| Compound | Space group | experiment | Theory | Result |
|---|---|---|---|---|
| RhSeI | P63mc | - | PBE | density 6.18 g/cm³; energy above competing phases 60 meV/atom; cohesive energy 3.52 eV/atom |
| Bi(HCO2)3 | R3m | - | r2SCAN | density 4.34 g/cm³; energy above competing phases 123 meV/atom; cohesive energy 4.79 eV/atom |
| rubidium barium bismuth oxide RbBa3Bi4O12 | R-3c | - | r2SCAN | density 7.80 g/cm³; energy above competing phases -1 meV/atom; cohesive energy 4.33 eV/atom; states at Fermi level 0.11 per eV per atom |
| PdP2Br4 | Immm | - | rev-vdW-DF2 | density 3.31 g/cm³; energy above competing phases 121 meV/atom |
| α-Ca(BH4)2 | Fddd | Ca(BH4)2 (phase not stated): density = 1.069 g/cm³ | r2SCAN | density 1.11 g/cm³; energy above competing phases -115 meV/atom; cohesive energy 3.42 eV/atom |
| rubidium scandium indium oxide Rb2ScInO4 | R-3m | - | r2SCAN | density 5.43 g/cm³; energy above competing phases 6 meV/atom; cohesive energy 4.74 eV/atom |
| CaMoO3 | Imma | CaMoO3 (perovskite type, Pnma): density = 5.171 g/cm³ (X-ray cell volume) | r2SCAN | density 5.11 g/cm³; energy above competing phases 56 meV/atom; cohesive energy 5.84 eV/atom; states at Fermi level 0.33 per eV per atom |
| lead thorium oxide Pb2ThO4 | I4/mmm | - | r2SCAN+rVV10 | density 9.60 g/cm³; energy above competing phases 35 meV/atom; cohesive energy 5.93 eV/atom |
| intermetallic MgHg3 | Imm2 | - | r2SCAN | density 10.99 g/cm³; energy above competing phases 31 meV/atom; cohesive energy 0.86 eV/atom; states at Fermi level 0.33 per eV per atom |
| indium gallium selenide InGa2Se3 | C2/m | - | rev-vdW-DF2 | density 5.08 g/cm³; energy above competing phases 11 meV/atom |
| La2TaON3 | I4mm | - | r2SCAN | density 8.21 g/cm³; cohesive energy 6.83 eV/atom |
| LaTc2P2 | I4/mmm | - | r2SCAN | density 7.38 g/cm³; energy above competing phases 4 meV/atom; cohesive energy 5.67 eV/atom; states at Fermi level 0.47 per eV per atom |